Calculated properties

Task: estimate the r2SCAN meta-GGA result for BaPt₃Sb₂ (P3̄m1).
Answer: formation enthalpy -0.69 eV per atom